## α-cristobalite SiO2(101) with 4.9 single silanols per nm², C atom (in a molecule with no bond to the surface; bonded to O and 2 C; one of 2 alike) of intact adsorbed 2,2,6,6-tetramethyl-3,5-heptanedione (enol), coverage 0.61 per nm²
HSE06 ΔSCF on r2SCAN+rVV10 geometries results
remark: not checked against measurements
core-level C 1s binding-energy shift (relative to C bonded to O and 2 C in gaseous Hthd, a mean over 2 such atoms): 0.42 eV